Simulation summary

| Compound | Space group | Case | Functional | Remark | Result |
|---|---|---|---|---|---|
| silicon (Si) | - | complex of substitutional Au and substitutional Sb (AuSi–SbSi), charge +1, spin 1/2, about Cs symmetry, nucleus: Si with 3 Si at 2.32 to 2.35 Å and 1 Au at 2.42 Å, with the most spin | PBEsol on HSE06 geometries | the ground state is unsure | Voronoi spin population of the atom 0.193 electrons |
| ZnMgSe2 | P-4m2, tetragonal | substitutional Pb on the Zn site (PbZn), ordered alloy, at the chemical-potential limit that minimizes the defect formation energy, μ_Pb = 0 eV and μ_Zn = -0.33 eV referenced to the elements | r2SCAN+rVV10 with HSE06 band edges | not checked against measurements | defect formation energy of the +2 charge state for EF at the valence band edge -0.39 eV; defect formation energy of the +1 charge state for EF at the valence band edge 0.04 eV; defect formation energy of the 0 charge state for EF at the valence band edge 1.08 eV; defect formation energy E^f for a mid-gap Fermi level 1.08 eV |
| free-standing 6-cation-layer film of BCT-ZnO (P42/mnm) with (100) faces | - | 2×1 slab supercell, top and bottom each binding 2 HF per 36 Å² cell, (hkl) in the 5.5 × 5.5 × 3.3 Å setting | r2SCAN on r2SCAN+rVV10 geometries | not checked against measurements | surface energy (mean of both faces, relative to the crystal and free HF at 0 K) -0.3 J m-2; excess energy over bulk wurtzite (space group P63mc) and isolated HF at 0 K 5.7 meV per cation; parent-phase energy above bulk wurtzite (P63mc) 65.5 meV per cation; adsorption energy per HF relative to the bare film (negative if favorable) -1.216 eV |
| amorphous oxide with a metal composition of In:Ga:Zn = 3:2:1 | - | O atom (bonded to 4 In at 2.08 to 2.18 Å), quenched structure 8, no defects | LAK on r2SCAN geometries | such values missed their lab check; a learned potential made the glass | ¹⁷O quadrupole coupling constant (C_Q) -1.84 MHz |
| adsorbate-free Mo(110) | - | Si atom (bonded to F and 3 C) of intact adsorbed SiMe3F, coverage 0.89 × 10¹⁴ cm⁻² | PBEsol ΔSCF on r2SCAN+rVV10 geometries | its lab check passed, but had no case like this; at best metastable, as a reacted form is lower; the hole is probably overscreened in this small cell | Si 2p3/2 binding energy (referenced to the Fermi level, calibrated to one measured line) 101.81 eV |
| gallium nitride (GaN) | - | complex of substitutional B on the Ga site and a N vacancy (BGa–VN), net magnetization 1 μB (q = +2), 0 μB (q = +1), metastable geometry for q = +1 | HSE06 | one charge is never the lowest (negative U); such barriers missed their lab check, and real ones can be far lower | classical electron capture barrier at charge +2 from the configuration coordinate diagram 0.64 eV; Marcus electron-capture barrier, q = +2 0.61 eV; classical hole capture barrier at charge +1 from the configuration coordinate diagram 0.02 eV; hole capture barrier from Marcus theory (initial charge state +1) 0.02 eV |
| In2O3 with an amorphous structure | - | In atom (bonded to 6 O; 3.69 Å from the defect) at interstitial H (charge -1; as a hydroxyl; nearest metals In at 2.7 Å, In at 2.8 Å, In at 2.9 Å, In at 3.2 Å and In at 3.7 Å) | HSE06 on r2SCAN geometries | such values missed their lab check, which had only other elements; a learned potential made the glass; metals trap two of the electrons, and in HSE06 such forms are almost never as stable as charge +1 | ¹¹⁵In NQCC (C_Q) -146 MHz |
| interstitial H in the SiO2/Si(111) interface region | - | within amorphous SiO2, 3.4 Å off interface 1, attached to 1 O in charge state q = +1, to 1 Si in charge state q = -1 | HSE06 | one site in one model; includes a wider rearrangement of the stack; its rebonding leaves an atom further out short of a bond; the H stays a proton, with its electrons on the stack's own atoms; this method missed its lab check | U_eff = E(q+1) + E(q−1) − 2E(q) at q = 0 -1.02 eV |
| Si₂Ge≡Ge• centre near the SiO2/relaxed Si0.5Ge0.5(001) interface | - | 0.5 Å into the Si0.5Ge0.5 from interface 2, total charge 0, reaction: Ge-H + H2O → Ge-OH + H2 | RPBE + transition-state theory with a kT/h prefactor | one path at one site in one model; not checked against measurements | log10(k_forward [s⁻¹]), ZPE included, at 125 °C -11.7; log10(k_forward [s⁻¹]), ZPE included, at 400 °C -1.4 |
| Ru(0001) with one fcc-bound H atom per top-layer Ru atom | - | C atom (in a molecule with no bond to the surface; bonded to 2 H, C and Ga; one of 3 alike) of intact adsorbed GaEt3, coverage 0.99 × 10¹⁴ cm⁻² | r2SCAN ΔSCF on r2SCAN+rVV10 geometries | not checked against measurements | core-level C 1s binding-energy shift (relative to C bonded to 2 H, C and Ga in gaseous GaEt3, after adding the adsorbate-free surface's work function) -1.40 eV; initial-state part of the C 1s shift (relative to C bonded to 2 H, C and Ga in gaseous GaEt3, after adding the adsorbate-free surface's work function) 0.06 eV; final-state (screening) part of the C 1s shift (relative to C bonded to 2 H, C and Ga in gaseous GaEt3, after adding the adsorbate-free surface's work function) -1.46 eV |
| protolytic cleavage of a ligand from Ti(CH3)Cl3 by HN(CH3)2 yielding Ti(N(CH3)2)(CH3)Cl2 and HCl in the gas phase | - | - | transition-state theory with Eckart tunneling on PBE0-D3(BJ)//ωB97X-D3(BJ) | the same calculation in ωB97M-V missed its lab check on rates | log10(k∞/cm³ molecule⁻¹ s⁻¹) at 100 °C -19.9; log10(k∞/cm³ molecule⁻¹ s⁻¹) at 200 °C -18.7; log10(k∞/cm³ molecule⁻¹ s⁻¹) at 300 °C -17.9; log10(k∞/cm³ molecule⁻¹ s⁻¹) at 400 °C -17.3 |
| gas-phase dissociative electron attachment e⁻ + SbMe2(tBu) → SbMe2⁻ + tBu | - | - | PBE0-D3(BJ)//ωB97X-D3(BJ) | not checked against measurements | Eth (thermochemical, 0 K) 1.25 eV |
| zircon-type hafnium silicate | - | Si-on-Hf antisite defect (SiHf), μ_tot(q = -1) = 1 μB, μ_tot(q = -2) = 0 μB | r2SCAN | - | mass-weighted atomic displacement between the relaxed -1 and -2 charge states 2.37 amu^½ Å; maximum ionic displacement between the -1 and -2 charge states 0.19 Å |
| amorphous In-Ga mixed oxide with a molar In-to-Ga ratio of 1:5 | - | O atom (bonded to 3 Ga; 3.82 Å from the defect) at interstitial H (charge +1; as a hydroxyl; nearest metals Ga at 2.3 Å, In at 2.4 Å, Ga at 2.5 Å, In at 2.7 Å and Ga at 2.8 Å) | r2SCAN | not checked against measurements; a learned potential made the glass; without the cell's charged background, about 0.2 eV higher per unit of positive charge; with the core hole its sign may differ | O 1s BE shift (initial state only) vs. mean O BE of the defect-free film 0.41 eV; O 1s binding energy shift without final-state effects, relative to the same atom in the absence of the defect 0.09 eV |
| gaseous InH | - | name: indium monohydride | binary-encounter-Bethe (BEB) theory on Hartree-Fock orbitals with an ωB97M-V threshold | this method missed its lab check | peak total electron-impact ionisation cross-section 5.26 Å² |
| indium gallium zinc oxide (ZnInGaO4) | R3m, rhombohedral | interstitial B (B_i), ordered approximant, net defect charge +3 e | HSE06 | - | B self-force constant along the softest principal axis 15.2 eV/Å²; on-site IFC of B (intermediate axis) 46.5 eV/Å²; on-site force constant of B along the stiffest direction 50.0 eV/Å² |
| amorphous In-Zn mixed oxide with a molar In-to-Zn ratio of 5:1 | - | O atom (of a hydroxyl; neighbours In at 2.12 Å (which has 5 O), In at 2.21 Å (6 O); H at 0.993 Å; 0.99 Å from the defect) at interstitial H (charge +1; as a hydroxyl; nearest metals In at 2.6 Å, In at 2.7 Å, In at 2.8 Å, In at 2.9 Å and In at 3.1 Å), 1 eV line broadening, absolute energy scale set by the measured peak of ZnO | LAK with a full core hole on r2SCAN geometries | not checked against measurements; a learned potential made the glass | O K-edge XAS peak cross-section (1st of 2 peaks) 0.70 Mb; X-ray absorption cross-section σ at the 2nd of 2 O K-edge peaks 1.32 Mb |
| the reaction Co(Me-amd)2(g) + 8 H2O(g) → Co(s) + 4 CO2(g) + 4 HCN(g) + 15 H2(g) | - | Me-amd: N,N'-dimethylacetamidinate | optB88-vdW//rev-vdW-DF2 | this method missed its lab check, putting depositions too far uphill | reaction energy (electronic) 9.51 eV; Gibbs free energy of reaction at 200 °C and 1 bar partial pressure of each gas -1.65 eV; Gibbs free energy of reaction at 300 °C and 1 bar partial pressure of each gas -3.33 eV; Gibbs free energy of reaction at 400 °C and 1 bar partial pressure of each gas -5.05 eV |
| single Ir_Ti substitutional defect in the first atomic layer of C54-TiSi2(131) with mixed Si/Ti termination | - | a < b < c setting | rev-vdW-DF2 | this method missed its lab check on pure metals | energy to replace one titanium atom with iridium using the elemental solids as reservoirs -0.68 eV; ΔE_seg (this site minus the equivalent site at 4.6 Å depth) -1.21 eV |
| C2H4 on clean Si0.5Ge0.5(100)-p(2×2) with buckled dimers | - | molecular adsorption, coverage 0.82 nm⁻² | r2SCAN+rVV10 | one random arrangement of the alloy | Bader net charge on the adsorbed molecule or its fragments -0.88 e; change in vacuum level on adsorption -0.33 eV |
| Ga2O3 with an amorphous structure | - | O atom (bonded to 4 Ga; 3.48 Å from the defect) at interstitial H (charge -1; as H on metal; nearest metals Ga at 1.6 Å, Ga at 2.8 Å, Ga at 2.9 Å, Ga at 3.0 Å and Ga at 3.2 Å) | LAK on r2SCAN geometries | such values missed their lab check; a learned potential made the glass; usually not the lowest form at this charge; the sign means little, as η is near 1 | ¹⁷O quadrupole coupling constant (C_Q) 2.42 MHz |
| bare CoSi2(111) slab whose topmost trilayer is Si–Co–Si | - | C atom (in C8H21N2Si; bonded to 3 C and N; C-C 1.52 to 1.53 Å, C-N 1.52 Å) of reacted SiH2(NHtBu)2 (split into C8H21N2Si (on Co and Si) and H (on Co and Si)), coverage 0.91 × 10¹⁴ cm⁻² | PBEsol ΔSCF on r2SCAN+rVV10 geometries | not checked against measurements; other products may be lower | core-level C 1s binding-energy shift (relative to C bonded to N and 3 C in gaseous SiH2(NHtBu)2, after adding the adsorbate-free surface's work function) -0.08 eV |
| O vacancy in amorphous In–Sn–O with a cation ratio In:Sn of 9:1 | - | EF = EC, 20 sampled sites capable of trapping electrons | DD-PBE0 | a learned potential made the glass; not checked against measurements | percentage of sites favoring the +2 charge state energetically 95 %; percentage of sites favoring the 0 charge state energetically 5 % |
| amorphous oxide with a metal composition of In:Ga:Zn = 1:3:6 | - | O atom (neighbours Ga at 1.84 Å (which has 4 O), Zn at 1.87 Å (4 O), Ga at 1.93 Å (3 O); 2.63 Å from the defect) at an O vacancy holding one H (charge -1; as H on metal; the missing O was bonded to 2 Ga and 2 Zn; nearest metals Zn at 1.8 Å, Zn at 2.2 Å, Ga at 2.7 Å, Ga at 3.1 Å and Ga at 3.4 Å) | LAK ΔSCF on r2SCAN geometries | not checked against measurements; a learned potential made the glass; it may ionize in a larger cell; metals trap two of the electrons, and in HSE06 such forms are almost never as stable as charge +1; without the cell's charged background, about 0.2 eV higher per unit of positive charge | XPS chemical shift ΔEb of the O 1s level relative to its mean in the defect-free film -0.02 eV |